Calculated properties

## atomic H adsorbed on Al-terminated θ-CuAl2(001) precovered with 2.2 Me-amd per nm², 1.83 nm² cell, Me-amd: N,N'-dimethylacetamidinate
rev-vdW-DF2 results
remark: the layer has a lower arrangement that the search missed
minimum adsorbate–surface H–Al distance: 1.64 Å